rev-vdW-DF2//r²SCAN+rVV10 run on rearranged F,NH-containing a-Si3N4 surface after adsorption of 6.9 HF molecules per nm², cell area 1.16 nm² (remark: a rebuilt layer, which a real surface needn't reach; one patch of a glass that a learned potential made) finished: modification-induced vacuum level shift, measured against the potential deep inside the slab = -0.18 eV
HSE06//r²SCAN+rVV10 run on initially bare anatase TiO2(001) carrying 1.6 substitutional S per nm² on O sites, cell area 1.28 nm² (remark: the starting surface has a lower form) finished: modification-induced vacuum level shift, measured against the potential deep inside the slab = 0.73 eV
r²SCAN+rVV10 run on Cl-adsorbed Si(111) (θ = 2.6 Cl/nm², clean starting surface: 2×2 with adatoms and rest atoms), cell area 1.53 nm² (remark: a rebuilt layer, which a real surface needn't reach; this method missed its lab check on level shifts) finished: modification-induced vacuum level shift, measured against the potential deep inside the slab = 0.31 eV
HSE06//r²SCAN+rVV10 run on H-capped Ge(100)-(2×1) dimer surface, one H per dimer atom, after Cl substitution of 0.8 H per square nanometre, cell area 1.28 nm² (remark: r2SCAN+rVV10 missed its lab check on level shifts) finished: modification-induced vacuum level shift, measured against the potential deep inside the slab = 0.32 eV
RPBE//r²SCAN+rVV10 run on HCl-loaded (2.0 per nm²) GaN(10-10) with one OH bound to each top Ga and one H bound to each top N, cell area 0.99 nm² finished: modification-induced vacuum level shift, measured against the potential deep inside the slab = 0.41 eV
RPBE//r²SCAN+rVV10 run on initially bare 4H-SiC(11-20), after adsorbing 14.9 Cl per nm², 1.07 nm² cell (remark: a rebuilt layer, which a real surface needn't reach; r2SCAN+rVV10 missed its lab check on level shifts) finished: modification-induced vacuum level shift, measured against the potential deep inside the slab = 0.78 eV
r²SCAN+rVV10 run on (-111) surface of monoclinic HfO2, bare at first, then loaded with 5.3 HBr per nm², cell area 1.31 nm² (remark: a rebuilt layer, which a real surface needn't reach) finished: modification-induced vacuum level shift, measured against the potential deep inside the slab = 0.92 eV
RPBE//r²SCAN+rVV10 run on SrO-terminated, hydroxylated and reconstructed tetragonal SrTiO3(001) surface with two-Sr-bridging OH and lattice OH, after exchanging 5.0 OH per nm² for Cl, cell area 1.21 nm² (remark: a rebuilt layer, which a real surface needn't reach) finished: modification-induced vacuum level shift, measured against the potential deep inside the slab = 1.70 eV
r²SCAN+rVV10 run on initially clean monoclinic WO3(001) with 2.8 O atoms per nm² replaced by S, cell area 1.08 nm² finished: modification-induced vacuum level shift, measured against the potential deep inside the slab = -0.62 eV
HSE06//r²SCAN+rVV10 run on OH/H2O-terminated AlN(0001) (3:1, one ligand on every top Al) after HCl adsorption at 2.0 nm⁻², cell area 1.00 nm² (remark: a rebuilt layer, which a real surface needn't reach; the polar slab has an unscreened field; the starting surface has a lower form) finished: modification-induced vacuum level shift, measured against the potential deep inside the slab = 1.29 eV